First-principles data

With MACE-MPA-0 (machine-learned potential), we obtain for V5MoFe4 (#123) a second-order elastic constant C44 of 78.49 GPa, a νH of 0.345, a polycrystalline longitudinal sound velocity of 6.231 km s⁻¹, an aggregate shear-wave velocity VS of 3.033 km s⁻¹ and a θD^el of 436.3 K.

With PBEsol, we obtain for ordered CsNaSe0.5Te0.5 (#99) a second-order elastic constant C44 of 7.11 GPa, a νH of 0.290, a polycrystalline longitudinal sound velocity of 2.725 km s⁻¹, an aggregate shear-wave velocity VS of 1.483 km s⁻¹ and a θD^el of 149.4 K.